DFT results

Formula, Symmetry, Theory, Result, measured
Cs2Fe2O3Cl2, R32, PBE, density 3.19 g/cm³; energy above competing phases 34 meV/atom; cohesive energy 4.18 eV/atom, -
(C2H8N)2(Br2)Br2, P-1, r2SCAN+rVV10, density 2.27 g/cm³; energy above competing phases 93 meV/atom; cohesive energy 3.52 eV/atom, -
orthorhombic lead bromide, -, optB86b-vdW, density 6.69 g/cm³; energy above competing phases -345 meV/atom, density = 6.66 g/cm³
magnesium hydroxide, Pmn21, r2SCAN+rVV10, density 2.56 g/cm³; energy above competing phases 54 meV/atom; cohesive energy 4.29 eV/atom, "Mg(OH)2 (P-3m1): cohesive energy = 2005.9 kJ/mol (298.15 K, atomisation enthalpy at 298 K); Mg(OH)2 (brucite, P-3m1): density = 2.4 g/cm³ (synthetic)"
HfCu2Tl2Se4, P42/mcm, r2SCAN+rVV10, density 7.66 g/cm³; energy above competing phases 52 meV/atom; cohesive energy 4.10 eV/atom, -
MnLu2Se4, Fd-3m, PBE, density 6.39 g/cm³; energy above competing phases 16 meV/atom; cohesive energy 4.65 eV/atom, -
K3InBr4, Pm-3m, r2SCAN+rVV10, density 3.28 g/cm³; energy above competing phases 15 meV/atom; cohesive energy 3.07 eV/atom, -
Ba3Au, P63/mcm, PBEsol, density 5.19 g/cm³; states at Fermi level 0.99 per eV per atom, -
manganite (manganese oxyhydroxide), -, r2SCAN, density 4.32 g/cm³; cohesive energy 4.52 eV/atom, "density = 4.33 g/cm³ (manganite, given as specific gravity)"
FeHf2P2, P63/mmc, r2SCAN, density 10.12 g/cm³; energy above competing phases 127 meV/atom; cohesive energy 5.85 eV/atom; states at Fermi level 0.49 per eV per atom, -
InNbNi2, Fm-3m, r2SCAN, density 9.33 g/cm³; cohesive energy 4.74 eV/atom; states at Fermi level 0.54 per eV per atom, -
Ir8YLuB8, P-4m2, r2SCAN, density 14.68 g/cm³; energy above competing phases 62 meV/atom; cohesive energy 6.93 eV/atom; states at Fermi level 0.37 per eV per atom, -